Calculated properties

According to r²SCAN, CrZrTi2S6 (space group R3) has a V/N of 18.8 Å^3/atom. According to r²SCAN, Mn₄Co₃Pt (space group Pmmm, orthorhombic) (remark: metallic, and in good metals electrons carry most of the heat) has a B/G ratio of 1.97, a longitudinal wave velocity of 5.74 km s⁻¹, a shear sound velocity of 3.16 km s⁻¹, a Debye velocity of 3.52 km s⁻¹, a θ_D of 452 K and a κ_L,min of 1.2 W m⁻¹ K⁻¹. At the r²SCAN level, Ca₄In₂Sn₅ (space group P2/m, monoclinic) shows an In 5s orbital occupancy per atom of 1.3, a normalized first moment of the occupied In 5s projected density of states about E_F of -5.71 eV, an In 5p orbital occupancy per atom of 2.5, a normalized first moment of the occupied In 5p projected density of states about E_F of -2.76 eV, a Sn 5s orbital occupancy per atom of 1.6 and a normalized first moment of the occupied Sn 5s projected density of states about E_F of -7.07 eV. At the r²SCAN+rVV10 level, Cs₃KAg₂As₂ (space group Pm, monoclinic) shows an electron mass parallel to the b-axis of 0.31 mₑ, an electron mass 12° off the a-axis of 0.51 mₑ and an effective electron mass at 12° to the ab-plane normal of 0.69 mₑ. At the r²SCAN+U level, BaMnP₂O₇ (space group P1̄, triclinic) shows a CB effective mass m_e* at 36° from the a* direction of 0.54 mₑ, an effective electron mass along a direction 37° from [010] of 0.54 mₑ and an effective electron mass at 10° to the ab-plane normal of 0.66 mₑ. At the r²SCAN+rVV10 level, KTlSr₂Cl₆ (space group R3, rhombohedral) shows a ΔH_f of -2.41 eV/atom. At the r²SCAN level, Ba2LuAuO6 (space group Fm-3m) shows a highest NQR transition frequency for O of 2.88 MHz. At the r²SCAN level, Na₂Nb₂(P₂O₇)₃ (space group P6₃/m, hexagonal) shows an average partial charge on sodium by Bader partitioning of 0.90 e, an average partial charge on niobium by Bader partitioning of 3.04 e, an average partial charge on phosphorus by Bader partitioning of 3.89 e and an average partial charge on oxygen by Bader partitioning of -1.49 e.